Compound; Case; Functional; Remark; Lowest phonon scattering resonance frequency (sharp or broad) from phase-shift analysis [THz]
4H-SiC; carbon-site indium (InC), 4H, C(h) site, q = -1; r²SCAN + T-matrix; "not checked against measurements; the defect's scattering is probably a little low; a charged defect's resonance can depend on the cell's size"; 3.8